{"compound": "AuIn", "space_group": "P21/m, monoclinic", "experimental value": "AuIn (phase not stated): band gap = 0 eV (a metal, no gap)", "method": "hybrid DFT (HSE06)", "computed band gap [eV]": 0.0}
{"compound": "GaAlAsBi", "space_group": "R3m, rhombohedral", "method": "LAK", "density of states within about 0.2 eV of the Fermi level [states/eV per atom]": 0.034}
{"compound": "Zr2Fe2Al", "space_group": "Immm, orthorhombic", "system": "uniaxial strain ε = +3% along [100]", "method": "v2-sregTM", "density of states within about 0.2 eV of the Fermi level [states/eV per atom]": 0.698}
{"compound": "MgZnHfTiN4", "space_group": "P2/m", "system": "+2.4% biaxial strain in the (001) plane", "method": "DFT (r2SCAN)", "lattice constant a [Å]": 5.439, "lattice constant b [Å]": 3.186, "lattice constant c [Å]": 5.353, "density [g/cm³]": 7.097, "mean distance to the nearest neighbour [Å]": 2.164, "shortest distance from Hf to its first shell of neighbours [Å]": 2.186}
{"compound": "TlCdRhCl6", "space_group": "P312, trigonal", "system": "biaxially strained by +1% in the (10-10) plane, cell otherwise fixed", "method": "DFT (PBEsol)", "remark": "without LO-TO splitting", "highest zone-center phonon [cm⁻¹]": 319}
{"compound": "PbCl4", "space_group": "I-42m, tetragonal", "system": "external pressure of 4.5 GPa", "method": "sX-LDA", "computed smallest direct gap [eV]": 2.112}
{"compound": "MnIn", "space_group": "P6/mmm, hexagonal", "system": "uniaxial strain ε = -1% along [11-20]", "method": "DFT (PBEsol)", "remark": "without LO-TO splitting", "highest zone-center phonon [cm⁻¹]": 254}
{"compound": "HfZrS3Te", "space_group": "P3m1, trigonal", "method": "HSE06+D3(BJ)", "density of states within about 0.2 eV of the Fermi level [states/eV per atom]": 0.155, "shear modulus (Hill average) [GPa]": 29.52, "Young's modulus (Hill average) [GPa]": 71.58, "elastic constant C11 [GPa]": 123.6, "elastic constant C12 [GPa]": 22.34, "elastic constant C13 [GPa]": 12.77}